Computed values

## Si0.5Ge0.5(100)-(2×1), with one H on each dimer atom, reaction Si-H* + SiH2Cl2 → Si-SiH2Cl* + HCl (ligand exchange on a hydrogen-ended surface), 1.22 nm² cell
transition-state theory on ωB97M-V//r2SCAN+rVV10 results
remark: not checked against measurements; one random arrangement of the alloy
log10 k_ads→TS (k in s⁻¹) at 300 °C: -5.2
log10 k_ads→TS (k in s⁻¹) at 400 °C: -2.5

## amorphous Al2O3 with 7.2 OH per nm², reaction OH* + OctSH → C8H17S* + H2O (OctSH = 1-octanethiol), 2.22 nm² cell
HSE06-D3(BJ)//r2SCAN+rVV10 results
remark: r2SCAN+rVV10 missed its lab check on barriers; a lower path may exist; one patch of a glass that a learned potential made; the slab has a lower form
E_TS − E_IS, with the adsorbed state as initial state (IS): 1.14 eV
transition-state level, with the zero of energy at the separated reactants: -0.28 eV

## gas-phase dissociative ionization e⁻ + Ti(NMe2)(OH) → Ti(NMe2)⁺ + OH + 2 e⁻
B2GP-PLYP-D3(BJ)//ωB97X-D3(BJ) results
remark: not checked against measurements; an electronic state is unsure
thermochemical threshold at 0 K: 11.20 eV

## Lu-doped wurtzite GaN with Lu on 8.33% of cation sites, (0001) film, +3% epitaxial strain, one Ga₄₄Lu₄N₄₈ SQS supercell
DFT (LDA) results
remark: not checked against measurements
piezoelectrically stiffened longitudinal sound velocity along the c axis: 6.97 km s⁻¹

## amorphous In-Zn oxide (In:Zn = 1:2), O atom (bonded to 1 In and 3 Zn at 1.94 to 2.12 Å) (the 3rd highest in coupling of 3 such), defect-free, quenched sample 1
DFT (r2SCAN) results
remark: such values missed their lab check; a learned potential made the glass
¹⁷O QCC (C_Q): -2.11 MHz
quadrupolar asymmetry parameter η_Q: 0.51

## two-step thermal ALD of Ru on Ru(0001), with a Ru(C2H5)Cp(CO)2 dose followed by a N₂H₄ dose, doses: 10 Pa for 2 s then 100 Pa for 10 s, with 5 s purges
a mean-field microkinetic model on rev-vdW-DF2 (worse than guessing on published processes) results
remark: this model missed its lab check; the model has no sink for the precursor's carbon, so any that stays limits growth; no sign that the precursor is stable; rests on which adsorbates are assumed to crowd each other; the precursor may go on decomposing, so the real window may end far lower; the film may be impure
upper bound of the ALD temperature window, 50–400 °C scan: 400 °C

## (101) surface of α-cristobalite SiO₂ with a single-silanol density of 4.9 nm⁻², surface O atom (bonded to Si, and to Mo of the adsorbate; 0.2 Å below the adsorbate-free surface's top heavy atom) beside the adsorbed product of the step O-MoCl4* + H2O → O-MoCl3(OH)* + HCl (earlier: MoCl5 binds at O-H and loses Cl as HCl), 0.61 nm⁻² coverage
r2SCAN+rVV10 results
remark: the product may have lower forms
O–Si bond length: 1.67 Å
d(O–Mo_ads): 1.80 Å

## chlorine-passivated silicon (001) 2×1 surface having SB steps with rebonded edge atoms, reaction PH3(g) + Cl* → PH2* + HCl(g) (exchange with a surface group; the two bonds swap partners) at a surface Si atom that is rebonded to a step, 4.73 nm² supercell
ωB97M-V//r2SCAN+rVV10 results
remark: not checked against measurements; includes a rearrangement after desorption
product desorption energy: -0.08 eV

## oxygen vacancy (V_O) close to the interface between amorphous HfO₂ and amorphous In₃GaZn₂O₈, distance to interface 2 = 1.2 Å, in a-HfO₂, Hf coordination number 3, E_F − E_VBM(a-In₃GaZn₂O₈) = 0, μ from the O₂ molecule
DFT (r2SCAN) results
remark: one site in one model; the defect moves or rebonds away from this site; a lower structure may be missing; not checked against measurements
E^f (q = +2): -0.60 eV

## platinum (Pt) (space group Fm3̄m, no. 225), free-standing [100] nanowire (d = 0.86 nm), 15-atom repeat unit, axial transport at 300 K
RPBE on rescaled PBEsol geometries results
remark: not checked against measurements
Sharvin conductance at a Fermi-level offset of -0.2 eV: 6.26 G₀
Sharvin conductance at a Fermi-level offset of -0.1 eV: 5.97 G₀
Sharvin conductance at a Fermi-level offset of +0.1 eV: 4.93 G₀
Sharvin conductance at a Fermi-level offset of +0.2 eV: 5.19 G₀

## hydroxylated monoclinic HfO₂(1̄11) surface bearing 2.3 terminal OH/nm² and 2.3 bridging OH/nm², after 3.1 OH/nm² were substituted by Cl, reaction OH(surface) + HCl(g) → Cl(surface) + H2O(g), 1.31 nm² supercell
rev-vdW-DF2//r2SCAN+rVV10 results
remark: not checked against measurements
mean energy change of the reaction on going from zero to this coverage: -0.35 eV
coverage-averaged reaction energy, 1.5 nm⁻² → this coverage: -0.25 eV

## gaseous ZrCl(OH)2⁻, singlet, anion of: chlorodihydroxozirconium
ωB97X-D3(BJ) results
interatomic distance d(Zr-Cl): 2.433 Å
Zr(center)–O(ligand) distance: 1.986 Å
Cl-Zr-O bond angle: 121 deg
oxygen–zirconium–oxygen angle: 117 deg

## porous organosilicate glass (SiCOH) with two methyl groups to three Si (modelled as Si27C18O45H54), reaction Si-O + H2O → Si-OH + H-O of one molecule with one Si-O bond, lowest found in a search over such bonds
rev-vdW-DF2 on r2SCAN+rVV10 geometries results
remark: barely checked against measurements; the glass is a bond-switching model; probably about 0.2 eV too low, to judge by coupled cluster on molecules
transition state energy E_TS (referenced to the free gas and pristine glass): 0.94 eV

## P21/c HfO₂ with 12.5% of the cations replaced by Er, charge-balanced by O vacancies at 3.12% site concentration, zero stress, one Hf₂₈Er₄O₆₂ special quasirandom structure (SQS)
r2SCAN+rVV10 results
remark: not checked against measurements
average high-frequency dielectric constant ε_∞: 4.46

## splitting of the silicon–hydrogen bond of Si(SiH₃)(SnH₃)(OH)–H (a cluster mimicking SiGeSn) by HF dissolved in water, associative pathway, 3 additional explicit waters, etchant concentration 1 mol/L
ωB97M-V/SMD//B3LYP-D4 results
remark: this method missed its lab check
gas-phase ΔE_el part of the activation Gibbs energy at 25 °C: 22.7 kJ mol⁻¹
solvation contribution to the Gibbs free energy of activation (implicit solvent, 25 °C): -2.6 kJ mol⁻¹
ZPE contribution to ΔG‡ at 25 °C: -3.8 kJ mol⁻¹
thermal enthalpy contribution to the Gibbs free energy of activation at 25 °C: 0.3 kJ mol⁻¹
−TΔS‡ at 25 °C: 50.8 kJ mol⁻¹

## orthorhombic Hf₀.₅Zr₀.₅O₂(100) slab supported on non-crystalline SiO₂, O atom (bonded to 1 Si at 1.63 Å, 1 Hf at 2.17 Å and 1 Zr at 2.18 Å; 0.1 Å into the amorphous SiO2 from the interface) in a stack
r2SCAN ΔSCF on HSE06 geometries results
remark: atoms' shifts narrowly missed their lab check; one small model of the interface; the alloy is an ordered stand-in; includes this model's interface dipole
O 1s XPS chemical shift referenced to the mean line in the interior of the orthorhombic Hf₀.₅Zr₀.₅O₂: 0.45 eV

## amorphous indium gallium zinc oxide with an atomic ratio of In:Ga:Zn = 3:1:1, In atom (bonded to 5 O; 3.37 Å from the defect) at an O vacancy holding one H (charge -1; as H on metal; the missing O was bonded to 2 In and 1 Zn; nearest metals Ga at 1.1 Å, Zn at 1.8 Å, Zn at 2.0 Å, In at 3.3 Å and Zn at 3.4 Å)
DFT (r2SCAN) results
remark: not checked against measurements; a learned potential made the glass; it may ionize in a larger cell; metals trap two of the electrons, and in HSE06 such forms are almost never as stable as charge +1; without the cell's charged background, about 0.2 eV higher per unit of positive charge; with the core hole its sign may differ
In 1s binding energy shift without final-state effects, relative to the In average in the defect-free film: 0.10 eV
initial-state contribution to the In 1s binding energy shift, referenced to the same atom with no defect present: -0.02 eV

## reaction NiCl₂(OH₂)⁺(g) → NiCl₂(g) + H₂O⁺(g)
ωB97M-V//ωB97X-D3(BJ) results
remark: not checked against measurements; spin-contaminated
dissociation energy at 0 K: 3.09 eV

## acid ionization [MoOCl(OH)₂(H₂O)₂](aq) ⇌ H⁺(aq) + [MoOCl(OH)₃(H₂O)]⁻(aq)
ωB97M-V/SMD//B3LYP-D4 with 12 explicit outer waters results
remark: this method missed its lab check; the method's mean absolute error on like measurements is 1.6 log units
acid dissociation constant (pKa) at 25 °C: 4.1
Δ_rG° at 25 °C: 23.4 kJ mol⁻¹

## β-Si3N4 (space group P63/m), P on Si's site next to P on Si's site, charge +1, spin 1/2, about C1 symmetry, nucleus: P with 4 N at 1.58 to 1.67 Å, part of the defect, 3.11 Å from the atom with the most spin
PBEsol on HSE06 geometries results
remark: this charge is never the stable one
Voronoi spin population of the atom: 0.052 electrons

## gaseous TaF2(OH), name: difluoro(hydroxo)tantalum
r2SCAN-D4//ωB97X-D3(BJ) results
remark: not checked against measurements
ionisation energy (vertical): 7.37 eV
ionization energy (adiabatic): 7.27 eV
adiabatic electron affinity (AEA): 0.57 eV
anion VDE: 0.92 eV

## W(110) (clean surface), methoxo(methyl)bis(methylcyclopentadienyl)hafnium adsorbed on a full inhibitor layer of ethanol (bound by EtOH → C2H5O* + ½ H2; 6.7 per nm²), less one molecule per cell,, surface cell area 1.48 nm²
transition-state theory on optB88-vdW//r2SCAN+rVV10 results
remark: not checked against measurements; the reference layer relaxed to a lower form; with estimated vibrations
Arrhenius activation energy E_a,des for desorption of the intact molecule, T = 250 °C: 0.73 eV
150 °C rate constant for desorption as the intact molecule, as log10(k/s⁻¹): 10.0
250 °C rate constant for desorption as the intact molecule, as log10(k/s⁻¹): 11.7
350 °C rate constant for desorption as the intact molecule, as log10(k/s⁻¹): 12.8

## antipolar o-ZrO₂ (Pbca) containing 12.5% Gd and 6.25% Ti on a cation basis plus compensating V_O on 3.12% of the O sublattice, zero stress, one Zr₂₆Gd₄Ti₂O₆₂ special quasirandom structure (SQS)
DFT-PBEsol results
remark: not checked against measurements; 4f levels left out
theoretical energy gap (counting any defect levels): 2.83 eV

## polar orthorhombic (Pca21) Hf0.5Zr0.5O2 with Ti on 6.25% of the cation sites, stress-free, one quasi-random Hf15Zr15Ti2O64 cell, single domain, axis 1 the long one and 3 along the polarization as counted from fluorite
r2SCAN+rVV10 results
remark: not checked against measurements
elastic stiffness constant C44: 90 GPa
elastic stiffness constant C55: 86 GPa
elastic stiffness constant C66: 129 GPa